Ba2GaO3Br (P4/nmm), at 6 GPa by PBEsol => electron effective mass 0.37 m_e